Task: estimate the DFT (r2SCAN) result for SrMnS₂ in P2₁/c, No. 14.
Answer: electric field gradient Vzz at Sr 2.86 ×10²¹ V/m², asymmetry parameter of the electric field gradient at Sr 0.58, unsigned quadrupole coupling constant (QCC) of Sr 21.1 MHz, position of the highest-frequency peak in the strontium NQR spectrum 3.42 MHz, electric field gradient Vzz at Mn 2.14 ×10²¹ V/m² and asymmetry parameter of the electric field gradient at Mn 0.30